We ran DFT-PBEsol on tungsten digermanide in I4/mmm, No. 139 and found that its density of states within about 0.2 eV of the Fermi level is 0.301 states/eV per atom and its mean Fermi velocity is 4.683 10⁵ m/s.
When a (110) slab of cubic scandium(III) nitride (14.2 Å thick) is calculated with DFT-PBE, the density of states within about 0.2 eV of the Fermi level is 0.047 states/eV per atom.
When a (100) slab of VWN<sub>2</sub> in Imm2, No. 44 (5.6 Å thick) is calculated with DFT-PBEsol, the density of states within about 0.2 eV of the Fermi level is 0.698 states/eV per atom.
We ran DFT-PBEsol on a (10-10) slab of NbSiC<sub>2</sub> in P6<sub>3</sub>mc, No. 186 (11.1 Å thick) and found that its density of states within about 0.2 eV of the Fermi level is 0.261 states/eV per atom.
When the (110) surface of ZrSi2 in Cmcm (14.3 Å film) is calculated with DFT (r2SCAN), the density of states within about 0.2 eV of the Fermi level is 0.304 states/eV per atom.
When a (0001) slab of Pt<sub>2</sub>Si<sub>3</sub> in P6<sub>3</sub>/mmc, No. 194 (12.1 Å thick) is calculated with DFT-PBE, the density of states within about 0.2 eV of the Fermi level is 0.306 states/eV per atom.
When a (110) slab of Hf<sub>2</sub>TiC<sub>3</sub> in I4/mmm, No. 139 (9.0 Å thick) is calculated with DFT (r2SCAN), the density of states within about 0.2 eV of the Fermi level is 0.141 states/eV per atom.
When a (001) slab of ullmannite (nickel antimonide sulfide) (11.7 Å thick) is calculated with DFT-PBEsol, the density of states within about 0.2 eV of the Fermi level is 0.440 states/eV per atom.
When a (11-20) slab of rhombohedral elemental antimony (8.7 Å thick) is calculated with DFT-PBEsol, the density of states within about 0.2 eV of the Fermi level is 0.240 states/eV per atom.
We ran DFT-PBEsol on a (101) slab of Zr<sub>4</sub>AuP in P4/mcc, No. 124 (8.3 Å thick) and found that its density of states within about 0.2 eV of the Fermi level is 1.054 states/eV per atom.
We ran DFT-PBEsol on a thin (110)-oriented layer of NiPt (film thickness ~8 Å, {100}-oriented with respect to the parent cubic axes, Au in place of the outermost Pt) and found that its density of states within about 0.2 eV of the Fermi level is 1.446 states/eV per atom, its spin polarisation near the Fermi level is -59.27 % and its largest spin moment on one atom is 0.678 μB.
When a (001) slab of nickel monoboride in Cmcm, No. 63 (7.5 Å thick) is calculated with DFT-PBE, the density of states within about 0.2 eV of the Fermi level is 0.371 states/eV per atom.
When a (11-20) slab of InAlNSb in R3m, No. 160 (5.9 Å thick) is calculated with DFT-PBE (remark: doubtful), the density of states within about 0.2 eV of the Fermi level is 0.155 states/eV per atom.
When RhCu in P-6m2 is calculated with DFT-PBE, the density of states within about 0.2 eV of the Fermi level is 1.283 states/eV per atom and the mean Fermi velocity is 3.054 10⁵ m/s.
We ran WC on the (10-10) surface of SiC in P63/mmc (12.4 Å film) and found that its density of states within about 0.2 eV of the Fermi level is 0.351 states/eV per atom.
When a sheet of NbSe2 in P63/mmc (3 layers) is calculated with optB88-vdW, the density of states within about 0.2 eV of the Fermi level is 0.946 states/eV per atom.
We ran DFT-PBE on a (100) slab of MgZr<sub>2</sub>TiBi<sub>2</sub> in Immm, No. 71 (4.2 Å thick) and found that its density of states within about 0.2 eV of the Fermi level is 1.223 states/eV per atom.
We ran DFT-PBEsol on a (001) slab of MoSi in P2<sub>1</sub>3, No. 198 (7.3 Å thick) and found that its density of states within about 0.2 eV of the Fermi level is 0.755 states/eV per atom.
We ran BLYP on the (10-11) surface of AlB2-type ScB2 in P6/mmm (10.7 Å film) and found that its density of states within about 0.2 eV of the Fermi level is 0.344 states/eV per atom.
We ran DFT-PBE on Ta2NbGe6 in C222 and found that its density of states within about 0.2 eV of the Fermi level is 0.389 states/eV per atom.
We ran DFT-PBE on a (11-20) slab of stumpflite (PtSb) (8.5 Å thick) and found that its density of states within about 0.2 eV of the Fermi level is 0.435 states/eV per atom.
When a thin (11-20)-oriented layer of AuPdSn<sub>2</sub> (approximately 8 Å thick, with Ag on the outermost Sn sites) is calculated with DFT-PBEsol (remark: doubtful), the density of states within about 0.2 eV of the Fermi level is 0.383 states/eV per atom.
We ran DFT-PBEsol on the (110) surface of rock-salt TiN in Fm-3m (4.5 Å film) and found that its density of states within about 0.2 eV of the Fermi level is 0.559 states/eV per atom.
When a (101) slab of SrRh<sub>2</sub>Ge<sub>2</sub> in I4/mmm, No. 139 (11.8 Å thick) is calculated with DFT (r2SCAN), the density of states within about 0.2 eV of the Fermi level is 0.582 states/eV per atom.
When a (010) slab of nickel monosilicide in Pmmn, No. 59 (14.6 Å thick) is calculated with DFT (r2SCAN), the density of states within about 0.2 eV of the Fermi level is 0.304 states/eV per atom.
When the (10-10) surface of C14 TaCo2 in P63/mmc (8.3 Å film) is calculated with DFT-PBE, the density of states within about 0.2 eV of the Fermi level is 1.480 states/eV per atom, the spin polarisation near the Fermi level is -2.86 % and the largest spin moment on one atom is 0.821 μB.
When a thin (100)-oriented layer of ReCoB (≈8-Å-thick layer) is calculated with DFT (LDA), the density of states within about 0.2 eV of the Fermi level is 0.841 states/eV per atom.
We ran DFT (LDA) on a (11-20) slab of PtSeTe in P3m1, No. 156 (7.8 Å thick) and found that its density of states within about 0.2 eV of the Fermi level is 0.675 states/eV per atom.
We ran DFT-PBEsol on the VGaC2 (11-20) surface in No. 156 (film 6.7 angstroms in thickness) and found that its density of states within about 0.2 eV of the Fermi level is 0.485 states/eV per atom.
We ran PW91 on the (100) surface of Al2Cd in I4/mmm (10.6 Å film) and found that its density of states within about 0.2 eV of the Fermi level is 0.389 states/eV per atom.
When a (10-10) slab of Y<sub>2</sub>In in P6<sub>3</sub>/mmc, No. 194 (9.2 Å thick) is calculated with DFT-PBE, the density of states within about 0.2 eV of the Fermi level is 0.942 states/eV per atom.
We ran DFT (r2SCAN) on a (010) slab of disilicon carbide in C222<sub>1</sub>, No. 20 (3.7 Å thick) and found that its density of states within about 0.2 eV of the Fermi level is 0.381 states/eV per atom.